Simulation summary

formula; symmetry; case; measured; method; remark; result
SrPbTi2O6; #225; -; -; r²SCAN; doubtful; average electron effective mass 0.65 m_0
La2Pd4CdPb(10-10); #164; 4.0 Å thick film; -; PET-MAD-S 1.6 (machine-learned potential); -; surface energy γ 1.34 J/m2
Nb2AsP; #44; +2% biaxial strain in the (001) plane, {001} in the parent tetragonal cell; -; PBEsol; -; electronic density of states near the Fermi level (within about 0.4 eV) 0.290 states/eV per atom
CuBS2; I-42d; neutral B-on-Cu antisite, 32-atom cell, from the pure elements; -; SevenNet-0 (machine-learned potential); -; formation energy 1.88 eV
wurtzite magnesium telluride(10-10); #186; 4.0 Å thick film; -; PBEsol+D3; doubtful: it includes the strain energy of another functional's geometry; surface energy γ 0.40 J/m2
NiCu5; C2/m; (010) surface, 3.8 Å film; -; LDA; doubtful; electronic density of states near the Fermi level (within about 0.2 eV) 0.557 states/eV per atom
In2TeSe; P63mc; sheet, 2 layers; -; r²SCAN+D3(BJ); doubtful; CBM depth below vacuum 4.13 eV
Bi2InSbS6; Cm; -; -; PBE+D3(BJ); -; ΔHf -0.44 eV atom⁻¹
WCr2Si6(001); #21; 6.4 Å thick film; -; PBE; doubtful; work function Φ 4.35 eV
SnSi3C4(11-20); #160; 8.1 Å thick film; -; PBE; -; "mean nearest-neighbour (NN) spacing 1.880 Å; extent of the slab's atomic coordinates along the surface normal 7.312 Å; shortest nearest-neighbor distance 1.775 Å"
PdAg3; Pnnm; (100) surface, 5.0 Å film; -; PBE; -; work function Φ 4.52 eV
K2Ag2SiGeO6; #5; -; -; r²SCAN; -; ω_max(Γ) of the simulation cell 965.1 cm⁻¹
AgInSn; P3m1; (11-20) surface, 6.7 Å film; -; PBEsol; -; work function Φ 4.06 eV
Ga2CO(11-20); #156; 8.3 Å thick film; -; PBE; doubtful; electronic density of states near the Fermi level (within about 0.2 eV) 0.112 states/eV per atom
W2MoCrN4; Cm; (010) surface, 5.7 Å film; -; r²SCAN; -; "electronic density of states near the Fermi level (within about 0.2 eV) 0.399 states/eV per atom; spin polarisation of the electronic states near the Fermi level 8.63 %; max. atomic spin moment ms 1.579 μ_B"
WMoSe4; Pmma; sheet, 1 layer; -; optB88-vdW; -; average electron effective mass 0.47 m_0
AlIn2Ga3As6(10-10); #157; 12.3 Å thick film; -; GLLB-SC; -; computed lowest direct bandgap 1.847 eV
GaSb (gallium(III) antimonide); #156; neutral Ga-on-Sb antisite, Sb-rich environment, 36 atoms per supercell; -; PBEsol; doubtful; formation energy 1.09 eV
Cd2GeSiO6; #146; -; -; HSE06@PBE; -; computed Eg 3.67 eV
WTe2 (tungsten(IV) telluride); -; neutral W-on-Te antisite in a sheet, W-rich environment, 36 atoms per supercell; -; PBEsol; -; formation energy 4.62 eV
NaTi2O4; #227; -; -; PBE; -; ΔHf -2.74 eV atom⁻¹
GeS (germanium(II) sulfide); -; neutral S-on-Ge antisite in a sheet, 32 atoms per supercell; -; PBE; -; "computed largest energy gap near the Fermi level 1.489 eV; computed highest occupied to lowest unoccupied eigenvalue gap 1.489 eV"
Sn2GeSi5; Cm; -; -; PBEsol; -; "lattice constant a 7.032 Å; length of lattice vector b 4.060 Å; cell parameter along the c axis 26.67 Å"
SnSi5GeC5; #6; -; -; LAK; doubtful: it includes the strain energy of another functional's geometry; ΔH_mix relative to SnSi5Ge6 (Pm) and SnSi5C6 (Pm) 287.9 meV per atom
Sn3Ge2; #127; -; -; PBE; -; computed Eg 0.00 eV
TiCrP; #189; As replacing P (6-fold site), dopant: As, 16.7%; -; r²SCAN; -; "lattice constant a 6.401 Å; cell parameter along the c axis 3.272 Å; mean dopant-site bond length (CN = 6) 2.372 Å; lattice volume change on a per-atom basis 1.939 %"
YScInN3; #156; -; -; r²SCAN; -; "computed largest energy gap near the Fermi level 1.556 eV; computed highest occupied to lowest unoccupied eigenvalue gap 1.556 eV"
TiSi2-type titanium digermanide; -; Hf replacing Ti, dopant: Hf, 8.33%; -; SCAN; -; electronic density of states near the Fermi level (within about 0.4 eV) 0.371 states/eV per atom
Th8CdCu3; #89; -; -; SevenNet-0 (machine-learned potential); -; "Voigt–Reuss–Hill shear modulus 14.67 GPa; modulus of elasticity (Hill average) 41.35 GPa; ω_max(Γ) of the simulation cell 160.7 cm⁻¹; ΔH_mix relative to Th2Cu (I4/mcm) and Th2Cd (I4/mcm) 16.61 meV per atom; ν_VRH 0.409; polycrystalline longitudinal elastic wave velocity vl 2.919 km s⁻¹"
InGa2Al2As5; #44; neutral Al-site vacancy (site 2 of 2), 30 atoms per supercell; -; LDA; -; "mean outward NN displacement Δr around the defect -0.268 Å; largest displacement of a host atom 0.357 Å"
Ti; Fm-3m; (110) surface, 22.9 Å film; Ti (P63/mmc): mean surface energy = 1.7 J/m²; MEAM (force field); -; surface energy γ 2.27 J/m2
Ta2Nb4CN2; C2; -; -; LAK; doubtful: it includes the strain energy of another functional's geometry; ΔH_mix relative to Ta6CN2 (P-31m) and Nb6CN2 (P-31m) -2.335 meV per atom